DFT results

ordered Hf0.5Zr0.5O2 (space group Pc, #7), La on the Hf site neighboring Si on the Hf site (LaHf–SiHf), polar orthorhombic phase, Hf and Zr in alternate (001) planes, charge 0, spin 1/2, about C1 symmetry, nucleus: Zr with 7 O at 2.05 to 2.26 Å, 2.26 Å from the atom with the most spin | PBEsol on HSE06 geometries (remark: a lower, rearranged state exists; the isotropic part lacks core polarization) | axial ⁹¹Zr hyperfine coupling b (A∥ = a + 2b) 0.35 MHz
monoclinic ZrO2 (space group P21/c), Cl on O's site next to Hf on Zr's site, charge 0, spin 1/2, on the O site with 3 Zr at a mean 2.09 Å, about C1 symmetry, nucleus: Zr with 7 O at 2.06 to 2.29 Å, 5.58 Å from the atom with the most spin | r²SCAN on HSE06 geometries (remark: hardly checked against measurements for such a metal; the orbital term is left out, and may be large; the isotropic part lacks core polarization; in a test radical the isotropic part was over 25% off the all-electron value) | axial ⁹¹Zr hyperfine coupling b (A∥ = a + 2b) 0.34 MHz